MoGa6 (Fm-3m); PET-OMat-S (machine-learned potential) (remark: doubtful: the cell is unstable against strain in DFT); bulk modulus 86 GPa
silica (SiO2) (P-3m1); rVV10; bulk modulus 91 GPa [expt.: SiO2 (amorphous): bulk modulus 36 GPa (293 K, vitreous silica aged at 1000 C)]
MgAu2Al (Fm-3m); DFT (PBEsol); bulk modulus 116 GPa
Hg2Mg5S7 (I-4m2); SevenNet-0 (machine-learned potential); bulk modulus 52 GPa
Hf2MoPb (P4/mmm); DFT (PBEsol); bulk modulus 128 GPa
V4CrMn (P4/mmm); PET-OMat-S (machine-learned potential); bulk modulus 204 GPa
Hf3Nb2C4 (C2/m); PET-MAD-S 1.6 (machine-learned potential); bulk modulus 200 GPa
CaAg2SnS4 (I222); PET-OMAD-S (machine-learned potential) (remark: doubtful: it relaxed to a cell whose proportions differ from the given one's by over 8%); bulk modulus 38 GPa
LaHg2Cd (Fm-3m); r2SCAN meta-GGA; bulk modulus 63 GPa
MnFeCo6 (Cmmm); DFT (PBEsol) (remark: doubtful); bulk modulus 193 GPa
Ta2Pt2Se5Te3 (P3m1); r2SCAN+rVV10; bulk modulus 38 GPa
CuGe2P3 (Imm2); r2SCAN meta-GGA; bulk modulus 90 GPa [expt.: CuGe2P3 (E1, F-43m): bulk modulus 86.7 GPa]